First-principles data

Nb7Al9 (P4/mmm, #123) / DFT (r2SCAN) / volume: 17 Å³/atom
Sm2OS2 (P21/c) / hybrid DFT (HSE06) / volume: 21 Å³/atom
Zr4InC2Sb (P-6m2) / DFT (r2SCAN) / volume: 18 Å³/atom
YMg16Al12 (I-43m) / DFT (r2SCAN) / volume: 20 Å³/atom
Sm5In2Te2 (Cmce, #64) / r²SCAN+rVV10 / volume: 30 Å³/atom
MgGa2SnN4 (Pmn21, #31) / DFT (r2SCAN) / volume: 13 Å³/atom
Sr4Ca11CuO16 (I4/mmm) / r²SCAN0 / volume: 14 Å³/atom
Hg4CdTe4Se (I-4, #82) / r²SCAN+rVV10 / volume: 33 Å³/atom
Bi4GeS7 (P-3m1, #164) / vdW-DF-cx / volume: 25 Å³/atom
Ba2La2Se5 (Pnma) / DFT (r2SCAN) / volume: 34 Å³/atom
Y2TiO5 (Cmc21, #36) / DFT (r2SCAN) / volume: 15 Å³/atom
WC-type HfS (P-6m2, #187) / DFT (r2SCAN) / volume: 17 Å³/atom